Simulation summary

crystal & symmetry & case & method & remark & relative energy vs. the P4/mmm ordering with 33% heteroatomic pairs [meV per atom] \\
\hline
tetragonal BaHf$_{2}$O$_{6}$Sr & #123 & P4/mmm order with 67% unlike pairs & r2SCAN & doubtful: it includes the strain energy of another functional's geometry & 2.019 \\